r2SCAN on HSE06 geometries gives a complex of an oxygen interstitial defect and a nitrogen interstitial defect in 4H-CSi (space group #186) (4H polytype, charge 0, spin 1/2, about Cs symmetry, nucleus: C with 1 N at 1.35 Å, 1 O at 1.36 Å and 2 Si at 1.89 Å, 1.35 Å from the atom with the most spin) (remark: this charge is never the stable one; in a test radical the isotropic part was over 25% off the all-electron value) an isotropic HFCC for ¹³C of -3.08 MHz and a ¹³C anisotropic hyperfine parameter b (A∥ = a + 2b) of 21.0 MHz.